perovskite-type SrTiO3 in which sodium replaces 1 of the strontium atoms and fluorine replaces 1 of the oxygen atoms in 8 formula units, stress-free monoclinic Cm phase, most stable ordering found, pseudocubic frame with a ≤ b ≤ c; DFT (LDA) (remark: not checked against measurements); unit cell parameter a 3.850 Å; b-axis lattice constant 3.851 Å; unit cell parameter c 3.851 Å; V/Z 57.09 Å3; mean metal–anion–metal bridging angle between octahedra 168.8 °; largest deviation of α, β or γ from 90° 0.1 °
BHF adsorbed on Rh(211); optB88-vdW//rev-vdW-DF2 (remark: the same calculation in rev-vdW-DF2 missed its lab check; some starts fell apart, so it may be short-lived); formation energy relative to BH3(g), HF(g) and H2(g) -2.44 eV
rutile titania, yttrium replacing titanium; r²SCAN with HSE06 band edges (remark: less sure for a partly filled d or f shell; the host's gap is unsure; the carriers probably lie mostly on the host's atoms; this method missed its lab check); (+/-) transition level above the valence band 0.43 eV; (+/-) transition level below the conduction band 2.95 eV
monoclinic zirconium oxide, selenium replacing oxygen, charge 0, on the O site with 3 Zr at 2.05 to 2.16 Å, atom: Zr with 6 O at 2.05 to 2.36 Å and 1 Se at 2.48 Å, 2.5 Å from the defect; HSE06 ΔSCF on r²SCAN geometries (remark: such values missed their lab check, which had only other elements); binding-energy shift of the Zr 3d photoemission peak from its position in the defect-free material -0.48 eV